We ran r2SCANh on Na₂HgSiSe₄ in I4̄ and found that its net magnetic moment is 0.0 μB per atom.
When the (221̄) facet of MnSiO₃ in C2/c is calculated with r2SCAN+U (remark: perhaps lowered by a distortion), the surface energy is 1.1 J/m².